Simulation summary

Within GGA-PBE, SnCd2F6 (Cmmm) is found to have a mass density of 5.719 g/cm^3, an average nearest-neighbour interatomic distance of 2.412 Å, an a-axis length of 5.603 Å, a lattice parameter b of 16.82 Å and a unit-cell parameter c of 5.638 Å.
Cu2Mg2CO (R3m) was studied in SevenNet-0 (machine-learned potential), where its formation energy from the elements equals -0.08 eV/atom.
Within GGA-PBE, BaHgPb (C2/m) (+3% biaxial strain in the (001) plane) (remark: doubtful) is found to have a D(E) averaged from about 0.2 eV below to about 0.2 eV above E_F of 0.298 states/eV per atom.
Within GGA-PBEsol, Ta5CN4 (R-3m) (at p = 3 GPa) is found to have an a-axis length of 3.103 Å, a unit-cell parameter c of 37.88 Å, a mass density of 15.34 g/cm^3, an average nearest-neighbour interatomic distance of 2.177 Å, a d_min(Ta–first shell) of 2.165 Å and a longest Ta bond length in the first coordination shell of 2.244 Å.
Pt7Ni (P2/m) (+1% biaxial strain in the (001) plane) was studied in GGA-PBEsol, where its D(E) averaged from about 0.2 eV below to about 0.2 eV above E_F equals 1.718 states/eV per atom, its spin polarization near the Fermi level equals -19.54 %, its largest local spin magnetic moment μ_spin equals 0.762 Bohr magnetons, its energy difference ΔE with respect to the unstrained lattice equals 3.563 meV/atom and its average in-plane stress (σ_xx + σ_yy)/2 (tensile > 0) equals 3.824 GPa.
An isolated sheet of ordered Sb2S1.5Se1.5 was studied in GGA-PBE, where its valence band maximum below the vacuum level equals 5.58 eV.
Within GW (G₀W₀@PBE), rock-salt MgSe (Fm-3m) is found to have a calculated band gap of 2.91 eV. When MgSe (zinc blende, F-43m) is measured, the band gap is 4.05 eV (300 K).
Within GFN1-xTB (tight binding), CuAu-type In0.5Ga0.5P (+1.5% (001) biaxial strain) is found to have a volume per atom of 24.4 Å^3/atom.
Within rev-vdW-DF2, a sheet of GeS (on the lattice of GeSe) is found to have an EA of 3.71 eV.
ordered Hf0.5Zr0.5O2 (Pc) (+2% (100) biaxial strain) was studied in LDA, where its electron effective mass m* equals 1.14 m_e.
Within GGA-PBEsol, LaAgOS (P3m1) (at p = 1.5 GPa) is found to have an a-axis length of 4.114 Å, a unit-cell parameter c of 5.742 Å, a mass density of 5.817 g/cm^3, an average nearest-neighbour interatomic distance of 2.382 Å, a d_min(Ag–first shell) of 2.389 Å and a longest Ag bond length in the first coordination shell of 2.636 Å. Experiment gives LaAgOS (P4/nmm) at ambient pressure a density of 6.3 g/cm³ (directly measured, not from X-ray cell, measured density).
La2SSe2 (P-6m2) was studied in LDA, where its θ_D from elastic constants equals 154.1 K.
beta-Si3N4 (P63/m) (-1% uniaxial strain along [0001]) was studied in GFN1-xTB (tight binding), where its electron effective mass m* equals 1.23 m_e. Experimentally, Si3N4 (amorphous) has an electron mass of 0.5 m_e (film, approximate value).
Within GGA-PBEsol, defect chalcopyrite CdGa2Se4 (I-4) (+3% (001) biaxial strain) is found to have a calculated band gap of 1.35 eV. In experiments on unstrained CdGa2Se4 (I-4), the band gap is 2.43 eV (single crystal, photoelectric measurements).
Within GGA-PBE, Y2InN3 (P-3m1) (uniaxial [0001] strain of -1%) is found to have a volume per atom of 14.1 Å^3/atom.
In4PO4I (C2/m) (uniaxial [100] strain of +3%) was studied in r²SCAN, where its energy difference ΔE with respect to the unstrained lattice equals 3.161 meV/atom and its uniaxial stress (tension positive) equals 1.869 GPa.
Nb5Al2C3 (R-3m) (+1.5% (0001) biaxial strain) was studied in GGA-PBEsol (remark: doubtful), where its energy difference ΔE with respect to the unstrained lattice equals 7.113 meV/atom.
Within GGA-PBE, phenacite-type Ge3N4 (uniaxial [0001] strain of +1.6%) is found to have an a-axis length of 8.104 Å, a unit-cell parameter c of 3.164 Å, a mass density of 5.056 g/cm^3, an average nearest-neighbour interatomic distance of 1.857 Å, a d_min(N–first shell) of 1.852 Å and a longest N bond length in the first coordination shell of 1.869 Å. In experiments on unstrained Ge3N4 (hexagonal), the density is 5.25 g/cm³ (powder, 298 K). In experiments on unstrained Ge3N4 (β, P63/m), a = 8.028, c = 3.077 Å.
Within GGA-PBE, Ba2ZrNbO6 (P4/mmm) (+1% uniaxial strain along [100]) is found to have a D(E) averaged from about 0.2 eV below to about 0.2 eV above E_F of 0.234 states/eV per atom, an energy difference ΔE with respect to the unstrained lattice of 1.116 meV/atom and a uniaxial stress (tension positive) of 2.400 GPa.
Within PBE0, ordered AlP0.5As0.5 (Cm) (at p = 3 GPa) is found to have a calculated band gap of 2.76 eV.
NiAg2Hg (C2/m) (-1.6% (100) biaxial strain) was studied in GGA-PBE, where its D(E) averaged from about 0.2 eV below to about 0.2 eV above E_F equals 0.421 states/eV per atom, its ⟨v_F⟩ equals 6.751 10⁵ m/s, its energy difference ΔE with respect to the unstrained lattice equals 3.337 meV/atom and its average in-plane stress (σ_xx + σ_yy)/2 (tensile > 0) equals -1.709 GPa.
HfZn (Pm-3m) was studied in LDA (remark: without LO-TO splitting), where its highest Γ-point phonon frequency equals 170 cm^-1.
Within PBE+D3(BJ), In2SbI (P63mc) (+1% biaxial strain in the (0001) plane) (remark: without LO-TO splitting) is found to have a highest Γ-point phonon frequency of 177 cm^-1.
L12 MnPt3 (Pm-3m) was studied in MACE-MPA-0 (machine-learned potential) (remark: without LO-TO splitting), where its highest Γ-point phonon frequency equals 188 cm^-1.
TiNb2CN2 (I4mm) was studied in GGA-PBE, where its formation energy from the elements equals -1.11 eV/atom.
Within HSE06@PBE, a sheet of Bi4SSe5 is found to have a calculated band gap of 1.38 eV.
Cd5MgS5Se (P31m) was studied in PET-OMat-S (machine-learned potential), where its formation energy from the elements equals -0.76 eV/atom.
Within r²SCAN, ZrTaGe2 (Immm) is found to have a D(E) averaged from about 0.2 eV below to about 0.2 eV above E_F of 0.416 states/eV per atom and a ⟨v_F⟩ of 6.320 10⁵ m/s.
Within LDA, ScSnSe2I (I-4m2) (uniaxial [001] strain of +2%) is found to have a calculated band gap of 0.52 eV.
Within GGA-PBEsol, SbGaAl6N8 (Pm) is found to have a mass density of 4.263 g/cm^3, an average nearest-neighbour interatomic distance of 1.909 Å, an a-axis length of 5.526 Å, a lattice parameter b of 3.131 Å, a unit-cell parameter c of 10.48 Å and an angle β between the conventional lattice vectors a and c of 92.18 deg.
Within PET-OMAD-S (machine-learned potential), B2 ZrRu (Pm-3m) (+1.2% biaxial strain in the (001) plane) is found to have an energy difference ΔE with respect to the unstrained lattice of 5.580 meV/atom and an average in-plane stress (σ_xx + σ_yy)/2 (tensile > 0) of 4.407 GPa.
Within GGA-PBE, Hf2TiNbO8 (P2/m) is found to have a largest local spin magnetic moment μ_spin of 0.303 Bohr magnetons.